{"formula": "BiNaRb2", "sg": "P6_3/mmc", "xc": "r²SCAN", "volume [A^3/atom]": 43.6}